- Be-doped polar orthorhombic HfO2 (Pca2₁) with Be on 3.12% of cation sites and charge-compensating vacancies on 1.56% of O sites, (001) layer under equibiaxial strain of 0%, one Hf31BeO63 special quasi-random cell, domain-wall-free switching through Pbcm with oxygen displaced across the cation layers: r²SCAN+rVV10 mean anion displacement relative to the cations 0.725 angstrom, average dynamical charge per anion along the switching path -2.04 e
- wurtzite Al0.67Sc0.33N with Hf on 4.17% of the cation sites and C on 4.17% of the anion sites, stress-free, one quasi-random Al30Sc16Hf2C2N46 cell, uniform polarization reversal through the layered hexagonal structure: r²SCAN+rVV10 mean anion displacement relative to the cations 0.967 angstrom, average dynamical charge per anion along the switching path -3.07 e
- Hf0.5Zr0.5O2:(Ba,Nb) in the polar Pca2₁ phase, on 6.25% and 12.5% of cation sites respectively, 0 GPa, one Hf13Zr13Nb4Ba2O64 quasirandom supercell, spatially uniform +P to −P switching, tetragonal pathway: r²SCAN+rVV10 mean anion displacement relative to the cations 0.590 angstrom, average dynamical charge per anion along the switching path -1.93 e
- Na-doped polar orthorhombic HfO2 (Pca2₁) with Na on 6.25% of cation sites and charge-compensating vacancies on 4.69% of O sites, zero stress, single Hf30Na2O61 SQS, homogeneous polarization switching via Pbcm, O ions crossing the cation planes: r²SCAN+rVV10 mean anion displacement relative to the cations 0.755 angstrom, average dynamical charge per anion along the switching path -1.96 e
- polar orthorhombic HfO2 with Ti substituting for 12.5% of the cations, biaxially strained (0%) (111) film, single Hf28Ti4O64 SQS, coherent polarization reversal through the tetragonal structure: r²SCAN+rVV10 (remark: the tetragonal structure is distorted) mean anion displacement relative to the cations 0.565 angstrom, average dynamical charge per anion along the switching path -1.96 e
- Hf0.5Zr0.5O2:(Ca,W) in the polar Pca2₁ phase, on 3.12% and 3.12% of cation sites respectively, zero stress, single Hf15Zr15CaWO64 SQS, homogeneous polarization switching via Pbcm, O ions crossing the cation planes: r²SCAN+rVV10 mean anion displacement relative to the cations 0.699 angstrom, average dynamical charge per anion along the switching path -2.03 e
- La-doped polar orthorhombic ZrO2 (Pca2₁) with La on 6.25% of cation sites and charge-compensating vacancies on 1.56% of O sites, (111) film, -1% biaxial strain, Zr30La2O63 SQS cell, homogeneous polarization switching with polar and spacer layers interchanged: r²SCAN+rVV10 mean anion displacement relative to the cations 0.522 angstrom, average dynamical charge per anion along the switching path -1.97 e
- w-AlN:Nd with Nd at 4.17% of cation sites, fully relaxed, one Al46Nd2N48 SQS, uniform switching through the layered hexagonal (P6_3/mmc) structure: r²SCAN+rVV10 mean anion displacement relative to the cations 1.186 angstrom, average dynamical charge per anion along the switching path -2.97 e
- polar orthorhombic (Pca21) HfO2 with Si on 6.25% of the cation sites and Ti on 6.25% of the cation sites, stress-free, one quasi-random Hf28Si2Ti2O64 cell, uniform polarization reversal with oxygen crossing the cation planes, through Pbcm: r²SCAN+rVV10 (remark: the polar phase is strongly distorted) mean anion displacement relative to the cations 0.908 angstrom, average dynamical charge per anion along the switching path -2.04 e
- Zn-doped polar orthorhombic Hf0.5Zr0.5O2 (Pca2₁) with Zn on 3.12% of cation sites and charge-compensating vacancies on 1.56% of O sites, (111) film, -2% biaxial strain, Zr16Hf15ZnO63 SQS cell, homogeneous polarization switching with polar and spacer layers interchanged: r²SCAN+rVV10 mean anion displacement relative to the cations 0.571 angstrom, average dynamical charge per anion along the switching path -1.96 e
- Y-doped polar orthorhombic HfO2 (Pca2₁) with Y on 6.25% of cation sites and charge-compensating vacancies on 1.56% of O sites, biaxially strained (0%) (111) film, single Hf30Y2O63 SQS, coherent polarization reversal through the tetragonal structure: r²SCAN+rVV10 mean anion displacement relative to the cations 0.535 angstrom, average dynamical charge per anion along the switching path -1.95 e
- wurtzite-type AlN with magnesium substituted on 16.7% and silicon on 16.7% of the cation sites, (0001) film with ε_xx = ε_yy = -3% in the film plane, one Al32Mg8Si8N48 SQS supercell, all dipoles reversed together via the layered hexagonal structure: r²SCAN+rVV10 mean anion displacement relative to the cations 1.281 angstrom, average dynamical charge per anion along the switching path -2.92 e
- Gd-doped polar orthorhombic HfO2 (Pca2₁) with Gd on 6.25% of cation sites and charge-compensating vacancies on 1.56% of O sites, biaxially strained (0%) (111) film, single Hf30Gd2O63 SQS, coherent polarization reversal through the tetragonal structure: r²SCAN+rVV10 (remark: the tetragonal structure is distorted) mean anion displacement relative to the cations 0.538 angstrom, average dynamical charge per anion along the switching path -1.94 e
- wurtzite-type AlN with calcium substituted on 16.7% and titanium on 16.7% of the cation sites, (0001) film with ε_xx = ε_yy = +1% in the film plane, one Al32Ca8Ti8N48 SQS supercell, all dipoles reversed together via the layered hexagonal structure: r²SCAN+rVV10 mean anion displacement relative to the cations 1.085 angstrom, average dynamical charge per anion along the switching path -3.08 e
- polar orthorhombic (Pca21) ZrO2 with Al on 3.12% of the cation sites and V on 3.12% of the cation sites, stress-free, one quasi-random Zr30AlVO64 cell, uniform polarization reversal with the polar and spacer layers swapping roles: r²SCAN+rVV10 mean anion displacement relative to the cations 0.488 angstrom, average dynamical charge per anion along the switching path -1.96 e
- ZrO2:(Ge,Sn) in the polar Pca2₁ phase, on 3.12% and 3.12% of cation sites respectively, zero external stress, one special quasi-random Zr30GeSnO64 cell, domain-wall-free switching with interchange of the spacer and polar layers: r²SCAN+rVV10 mean anion displacement relative to the cations 0.515 angstrom, average dynamical charge per anion along the switching path -1.95 e
- vacancy-compensated, anion-doped Pca2₁ ZrO2 with N on 3.12% of anion sites and 1.56% of O sites empty, (001) film, in-plane strain +2% (biaxial), Zr32O61N2 cell, uniform P → −P with polar and spacer layers swapped: r²SCAN+rVV10 mean anion displacement relative to the cations 0.501 angstrom, average dynamical charge per anion along the switching path -1.91 e
- HfO2:(Al,Nb) in the polar Pca2₁ phase, on 6.25% and 6.25% of cation sites respectively, (001) layer under equibiaxial strain of 0%, one Hf28Al2Nb2O64 special quasi-random cell, domain-wall-free switching through Pbcm with oxygen displaced across the cation layers: r²SCAN+rVV10 mean anion displacement relative to the cations 0.741 angstrom, average dynamical charge per anion along the switching path -2.03 e
- Nd-doped polar orthorhombic HfO2 (Pca2₁) with Nd on 6.25% of cation sites and charge-compensating vacancies on 1.56% of O sites, (111) film, +2% biaxial strain, Hf30Nd2O63 SQS cell, homogeneous polarization switching with polar and spacer layers interchanged: r²SCAN+rVV10 mean anion displacement relative to the cations 0.458 angstrom, average dynamical charge per anion along the switching path -1.94 e
- Tb-doped polar orthorhombic ZrO2 (Pca2₁) with Tb on 6.25% of cation sites and charge-compensating vacancies on 1.56% of O sites, zero external stress, one special quasi-random Zr30Tb2O63 cell, domain-wall-free switching with interchange of the spacer and polar layers: r²SCAN+rVV10 mean anion displacement relative to the cations 0.526 angstrom, average dynamical charge per anion along the switching path -1.98 e
- vacancy-compensated, anion-doped Pca2₁ HfO2 with N on 3.12% of anion sites and 1.56% of O sites empty, (111) film, +2% biaxial strain, Hf32O61N2 supercell, uniform polarization reversal via the tetragonal phase: r²SCAN+rVV10 (remark: the tetragonal structure is distorted) mean anion displacement relative to the cations 0.503 angstrom, average dynamical charge per anion along the switching path -1.94 e
- wurtzite-type AlN with indium substituted on 8.33% and yttrium on 8.33% of the cation sites, fully relaxed, one Al40In4Y4N48 SQS, uniform switching through the layered hexagonal (P6_3/mmc) structure: r²SCAN+rVV10 mean anion displacement relative to the cations 1.186 angstrom, average dynamical charge per anion along the switching path -2.98 e
- polar orthorhombic (Pca21) HfO2 with Al on 6.25% of the cation sites and V on 6.25% of the cation sites, stress-free, one quasi-random Hf28Al2V2O64 cell, uniform polarization reversal with oxygen crossing the cation planes, through Pbcm: r²SCAN+rVV10 mean anion displacement relative to the cations 0.920 angstrom, average dynamical charge per anion along the switching path -2.02 e
- La-doped wurtzite Zn0.67Mg0.33O with La on 4.17% of cation sites and charge-compensating vacancies on 2.08% of cation sites, fully relaxed, one Zn29Mg16La2O48 SQS, uniform switching through the layered hexagonal (P6_3/mmc) structure: r²SCAN+rVV10 mean anion displacement relative to the cations 1.091 angstrom, average dynamical charge per anion along the switching path -2.01 e